Calculated properties

formula & space group & functional & result \\
\hline
Cs2SnGeF2Br4 & Pm & WC & atomic volume 30 A^3/atom \\
In5GaAs2P2Sb2 & C2 & WC & calculated band gap 0.0 eV \\